Calculated properties

With r2SCAN, we obtain for a neutral Sn interstitial in SnSi5N8 (space group Pm) (28-atom cell) a largest atomic shift in the host crystal of 0.932 angstrom. With PBE, we obtain for Sb$_{\mathrm{i}}^{0}$ in NaSbO$_3$ (space group Fd$\bar{3}$m, no. 227) (simulation box of 40 atoms) a largest atomic shift in the host crystal of 2.383 angstrom.